Simulation summary

Sn<sub>2</sub>CdPbSe<sub>4</sub> (P-1), Sb replacing Pb (SbPb), 1 out of 4 by PET-OMAD-S (machine-learned potential) => substitution energy 0.8 eV
In2GeSiO7 (Cm), Sc substituting for In, 1 in 6 by DFT (PBEsol) => substitution energy -5.1 eV
RuO2 (Pa-3), Si substituting for Ru, 1 in 8 by PET-OMat-S (machine-learned potential) => substitution energy -3.0 eV
BiSn<sub>5</sub>Mg<sub>6</sub> (C2/m), Ge replacing Sn (GeSn) (site 3 of 3), 1 out of 10 by BEEF-vdW (remark: doubtful: it includes the strain energy of another functional's geometry) => substitution energy 0.2 eV
Pd<sub>6</sub>SiSb<sub>2</sub> (P31m), As replacing Sb (AsSb), 1 out of 12 by HSE06 hybrid DFT => substitution energy 0.3 eV
monoclinic NbInO<sub>4</sub>, Cd replacing In (CdIn), 1 out of 4 by r²SCAN+D3(BJ)-ATM => substitution energy 3.4 eV
CuPd<sub>5</sub>Mg<sub>4</sub> (P4/mmm), Ag replacing Pd (AgPd) (next to 4 Cu, 4 Mg and 6 Pd), 1 out of 20 by vdW-DF2 => substitution energy 0.8 eV
double perovskite Sr2AlTaO6 (Fm-3m), Gd substituting for Ta, 1 in 4 by HSE06 hybrid DFT (remark: doubtful: it includes the strain energy of another functional's geometry) => substitution energy 7.4 eV
tetragonal YC<sub>2</sub> (I4/mmm), P replacing C (PC), 1 out of 16 by optB88-vdW (remark: doubtful: it includes the strain energy of another functional's geometry) => substitution energy 0.7 eV
GeSi<sub>7</sub> (Pmn2<sub>1</sub>), Sn replacing Ge (SnGe), 1 out of 4 by AM05 (remark: doubtful: it includes the strain energy of another functional's geometry) => substitution energy 0.5 eV
Sn7Ge2Si5 (Imm2), Al substituting for Sn (site 6 of 7), 1 in 14 by r²SCAN+SOC (remark: doubtful: it includes the strain energy of another functional's geometry) => substitution energy -0.1 eV
Al<sub>6</sub>Fe (Cmcm), Mn replacing Fe (MnFe), 1 out of 4 by PET-OMat-S (machine-learned potential) => substitution energy 0.2 eV